Calculated properties

Compound	Space group	Functional	Shear modulus [GPa]	Modulus of elasticity in tension [GPa]
tetragonal W2Ti	I4/mmm	r2SCAN meta-GGA	63	173
Al2Si2O7	P-1	r2SCAN meta-GGA	89	224
LaZnGa	Pnma	r2SCAN meta-GGA	43	104
tetragonal Pb4AuFr3	P-4m2	r²SCAN+rVV10	8.5	21.5
tetragonal AlPS4	P-42c	r²SCAN+rVV10	11	28
tetragonal CsBrF	I4/mmm	r²SCAN+rVV10	9	23
monoclinic MoTaPb2O6	C2/m	r²SCAN+U	60.1	162
rhombohedral UB	R-3m	r2SCAN meta-GGA	51.5	129
orthorhombic Cr2V3C4	Cmcm	DFT (PBE)	153	388
tetragonal Pt2MnCr	P4/mmm	r2SCAN meta-GGA	112	280
orthorhombic Ga2Au4Sc3	Amm2	r2SCAN meta-GGA	45	120
hexagonal Re6BC3	P-6m2	r2SCAN meta-GGA	281	688